## neutral I atom interacting with a neutral Cs atom in vacuum, most stable electronic state found
scalar-relativistic r2SCAN results
highest occupied molecular orbital energy at a separation of 1.4 Å: -1.83 eV
highest occupied molecular orbital energy at a separation of 1.5 Å: -2.59 eV
highest occupied molecular orbital energy at a separation of 1.6 Å: -2.45 eV
highest occupied molecular orbital energy at a separation of 1.8 Å: -2.69 eV
highest occupied molecular orbital energy at a separation of 2 Å: -2.61 eV
highest occupied molecular orbital energy at a separation of 2.2 Å: -3.41 eV

## amorphous InGaZnO4 generated with a cooling rate of 3 K/ps, O atom (bonded to 2 In, 1 Ga and 1 Zn; 3.01 Å from the defect) at an O vacancy holding two H (charge 0; as two H on metals; the missing O was bonded to 2 In and 1 Ga; nearest metals Ga at 1.9 Å, In at 2.0 Å, In at 2.5 Å, Zn at 3.1 Å and Ga at 3.4 Å)
DFT-r2SCAN results
remark: such values missed their lab check; a learned potential made the glass
oxygen-17 quadrupolar coupling C_Q: 3.10 MHz
quadrupole asymmetry parameter η: 0.83

## the aqueous oxidation of the Si-Si bond of SiH2(SiH3)-SiH3 (a cluster model of silicon) by H2O2 with HCl, 3 further explicit waters, etchant at 1 mol/L, its parts already together, one-step oxidation
B3LYP-D4/C-PCM results
remark: this method missed its lab check
free energy rise between the two structures that determine the ωB97M-V barrier (25 °C): 123.8 kJ mol⁻¹

## an isolated pair of neutral Ni and Zr atoms, lowest electronic state found, relative to the separate atoms
scalar-relativistic r2SCAN results
remark: not checked against measurements; r2SCAN's free Zr atom has a configuration that isn't the lowest in CCSD(T)
V(r = 1.5 Å): 5.216 eV
V(r = 1.6 Å): 1.678 eV
V(r = 1.8 Å): -1.687 eV
V(r = 2 Å): -2.736 eV

## the gas-phase dissociative ionization e⁻ + HfCpBr → HfBr⁺ + Cp + 2 e⁻
B2GP-PLYP-D3(BJ)//ωB97X-D3(BJ) results
remark: not checked against measurements; a ground state's spin is unsure
thermodynamic threshold energy at 0 K: 11.68 eV

## freestanding HfO2 membrane with (112) faces and 8 cation layers, derived from the tetragonal P42/nmc polymorph, indexed to lattice parameters 3.6, 3.6 and 5.2 Å, clean slab with relaxed in-plane lattice vectors, areas of the bulk-truncated slab
HSE06 on r2SCAN+rVV10 geometries results
remark: not checked against measurements; the film left that phase as it relaxed, and what it became depends on the search; the k-mesh can miss a band edge
ionization energy averaged over both surfaces: 7.72 eV
mean of the top- and bottom-surface EAs: 2.28 eV
theoretical energy gap (counting any surface states): 5.4 eV

## gas-phase reaction Ni(CO)3(OH2) → Ni(CO)2(OH2) + CO
PBE0-D3(BJ) results
remark: this method missed its lab check
ΔH_diss(298 K) of the bond: 110.5 kJ mol⁻¹
entropy of reaction at 298 K and 1 bar: 140 J/(mol K)

## the gas-phase dissociative ionization e⁻ + Ru(MeCp)(dmpd) → Ru(dmpd)⁺ + MeCp + 2 e⁻, dmpd: 2,4-dimethylpentadienyl
PBE0-D3(BJ)//ωB97X-D3(BJ) results
remark: not checked against measurements
thermodynamic threshold energy at 0 K: 10.77 eV

## fluorinated wurtzite ZnO(10-10), with 11.9 F per nm², reaction Zn* + F* + Hacnac(g) → Zn(acnac)* + HF(g) (acnac = 4-iminopent-2-en-2-olate) at a top Zn atom (originally bonded to 4 F and 1 O), 1.34 nm² cell
rev-vdW-DF2//r2SCAN+rVV10 results
remark: not checked against measurements; the surface is metastable, as it has a lower form
energy change on ligand uptake: -0.37 eV

## cyclo-C(CC)CCH(O)CCHCH adsorption structure on Mo(111)
rev-vdW-DF2 results
shortest interfacial C–Mo bond, adsorbate C to surface Mo: 2.18 Å
shortest interfacial O–Mo bond, adsorbate O to surface Mo: 2.16 Å
maximum C–C bond distance in the adsorbate: 1.54 Å
internal C-O bond length of the adsorbate: 1.46 Å

## In-site-doped In2O3 (Ia-3) with [Hf]/([Hf] + [In]) = 3.12% (9.5×10²⁰ cm⁻³), periodic neutral impurity centers of point group 2, first coordination shell of 6 O, pristine r2SCAN lattice vectors, non-SOC calculation
TASK on r2SCAN geometries results
remark: the same calculation in HSE06 missed its lab check; another form is close in energy, and other methods may prefer it
theoretical ΔE_g (undoped host, same electron density, jellium background): -0.053 eV
increase in the absorption threshold energy on adding the same number of electrons to the undoped host in jellium: 1.084 eV
m*_e,opt of the undoped host at matched carrier density with jellium compensation: 0.395 m_0
Drude plasma frequency of the pristine host with the same electron concentration and a uniform compensating background: 1.83 eV

## polar orthorhombic (Pca21) ZrO2 with Ce on 12.5% of the cation sites, film orientation (001), -2% biaxial strain, Zr28Ce4O64 simulation cell, one quasi-random structure
DFT-PBEsol results
remark: not checked against measurements
a-axis lattice constant: 5.184 Å
unit-cell dimension along the b axis: 5.000 Å
unit-cell parameter c: 5.204 Å

## a-HfO2/a-InGaZn4O7 interface with a nearby oxygen vacancy, 6.7 Å into the amorphous InGaZn4O7 from interface 1, total charge +2, reaction: H in the O vacancy + H on a nearby anion → the vacancy + H2
HISS results
remark: one path at one site in one model; not checked against measurements
reverse barrier: 0.50 eV

## gas-phase dissociative ionization e⁻ + TeHMe → TeMe⁺ + H + 2 e⁻
r2SCAN-D4//ωB97X-D3(BJ) results
remark: not checked against measurements
thermodynamic threshold energy at 0 K: 10.95 eV

## α-cristobalite SiO2(101) with 4.9 NH2 per nm², band of the Si-N stretch of NH2 bonded to Si (mixed with the motion of the slab's own bonds; 7 modes per cell), 1.6 nm² cell
rev-vdW-DF2 results
remark: such values missed their lab check in r2SCAN+rVV10; one of several forms of this termination
intensity-weighted band centre (harmonic): 844 cm-1

## amorphous In-Ga-Zn-O (In:Ga:Zn = 1:2:1), O atom (bonded to 2 In, 1 Ga and 1 Zn; 3.86 Å from the defect) at an O vacancy (charge +2; the missing O was bonded to 1 In and 2 Ga; nearest metals Ga at 2.0 Å, In at 2.4 Å, Ga at 2.6 Å, Zn at 2.6 Å and In at 3.2 Å)
LAK on r2SCAN geometries results
remark: such values missed their lab check; a learned potential made the glass; includes a lasting rearrangement of the glass
oxygen-17 quadrupolar coupling C_Q: -1.64 MHz

## bixbyite In2O3 (Ia-3), Fe on In's site, charge +1, spin 2, on the In site with 6 O at a mean 2.19 Å, about C2 symmetry, nucleus: In with 6 O at 2.16 to 2.32 Å, 3.81 Å from the atom with the most spin, mean of 2 alike
DD-PBE0 on HSE06 geometries results
remark: the isotropic part lacks core polarization
Fermi contact hyperfine parameter a of ¹¹⁵In: 10.2 MHz
¹¹⁵In dipolar hyperfine coupling T (A∥ = A_iso + 2T): 0.55 MHz

## O2 as a molecular interstitial in an amorphous oxide with cation composition In:Ga = 1:1, site by a void, relaxed structure for q = 0: triplet O2, zero metal coordination on each O
HISS results
remark: a learned potential made the glass; not checked against measurements, and a related check on crystals missed; one site in one model
charge-state transition level (0/2-) under the CBM: 1.24 eV
charge-state transition level (0/-) under the CBM: 1.43 eV
charge-state transition level (-/2-) under the CBM: 1.05 eV

## gaseous ReOCl2⁺, triplet, cation of: dichlorooxorhenium
B2GP-PLYP-D3(BJ)//ωB97X-D3(BJ) results
remark: the singlet is spin-contaminated, so the true gap may differ much; a ground state's spin is unsure
electronic energy of the singlet state with respect to the triplet state: -0.06 eV

## amorphous silicon oxycarbide with 9% C and no H (modelled as Si42C10O64), one He atom, at one cell's bottleneck, in a ring of 10 Si, 1 C and 9 O atoms, centred 2.34 Å from the nearest atom of the undisturbed glass, closest contact He to O 2.38 Å
rev-vdW-DF2 on r2SCAN+rVV10 geometries results
remark: not checked against measurements; the glass is a bond-switching model
activation energy for permeation, from the gas phase to the top of the easiest path through the glass: 0.15 eV
bottleneck energy of the easiest diffusion path through the glass, relative to the most stable site: 0.21 eV

## germanium-doped Hf0.5Zr0.5O2, monoclinic P21/c polymorph, 3.12% cation-site doping, cell and ions relaxed to zero stress, single Zr16Hf15GeO64 SQS cell
DFT-PBEsol results
ε_r^S (static, mean): 19.5
smallest principal value of ε_r^S (static): 16.2
median principal value of the static relative permittivity tensor, constant strain: 20.0
highest principal static relative permittivity at constant strain: 22.3

## bare Ru(0001), 1,2-ethanedithiol adsorbed, 1.01 nm² cell
transition-state theory on rev-vdW-DF2//r2SCAN+rVV10 results
remark: this method missed its lab check on desorption
Arrhenius E_a for molecular desorption at 250 °C: 2.51 eV
common logarithm of k_des in s⁻¹ for the molecularly adsorbed species leaving intact at 150 °C: -10.7
common logarithm of k_des in s⁻¹ for the molecularly adsorbed species leaving intact at 250 °C: -5.0
common logarithm of k_des in s⁻¹ for the molecularly adsorbed species leaving intact at 350 °C: -1.1
common logarithm of k_des in s⁻¹ for the molecularly adsorbed species leaving intact at 450 °C: 1.7

## Si0.5Ge0.5(100)-(2×1), with one Cl on each dimer atom, after adsorbing 1.6 O per nm², reaction 1/2 O2(g) → O(surface), 1.23 nm² cell
rev-vdW-DF2//r2SCAN+rVV10 results
remark: r2SCAN+rVV10 missed its lab check on metals; a rebuilt layer, which a real surface needn't reach; one random arrangement of the alloy
mean energy of reaction for building up this coverage from zero: -3.51 eV
mean energy of reaction for raising the coverage from 0.8 per nm² to this value: -3.52 eV

## m-phase Hf0.5Zr0.5O2 with P21/c symmetry, film constrained in plane to the (111) net of the polar phase, biaxially strained by +2%, own lowest-energy orientation, alloy modeled by one Hf16Zr16O64 SQS
r2SCAN+rVV10 results
density: 8.263 g/cm3
effective IR-active phonon frequency: 340 cm-1